Calculated properties

KAgBr4 (space group C2/c) by r2SCAN + SOC => r2SCAN gap with the coupling 0.81 eV
Sc2AlF9 (space group P-3m1) by r2SCAN + SOC => r2SCAN gap with the coupling 7.12 eV
K2LiV5O14·5H2O (space group P-1) by r2SCAN + SOC => r2SCAN gap with the coupling 2.60 eV
KNa4BiO5 (space group C2/m) by r2SCAN + SOC => r2SCAN gap with the coupling 1.33 eV
monoclinic Cs₃SbCl₂F₆ (space group C2/m, no. 12) by r2SCAN + SOC => r2SCAN gap with the coupling 3.46 eV
monoclinic iridium pernitride (IrN₂) (space group P2₁/c, no. 14) by r2SCAN + SOC => r2SCAN gap with the coupling 0.46 eV
orthorhombic Ba₅TiN₄F₂ (space group Amm2, no. 38) by r2SCAN + SOC => r2SCAN gap with the coupling 1.02 eV
Bi3ScSe6 (space group P21/m) by r2SCAN + SOC => r2SCAN gap with the coupling 0.37 eV
monoclinic C₁₆H₁₂K₂O₆ (space group P2₁/c, no. 14) by r2SCAN + SOC => r2SCAN gap with the coupling 3.93 eV
orthorhombic Ce₂YTiN₅ (space group Cmc2₁, no. 36) by r2SCAN + SOC => r2SCAN gap with the coupling 1.25 eV
monoclinic CsK₂BAs₂ (space group C2/c, no. 15) by r2SCAN + SOC => r2SCAN gap with the coupling 1.87 eV
Sr2GeO4 (space group Ama2) by r2SCAN + SOC => r2SCAN gap with the coupling 3.97 eV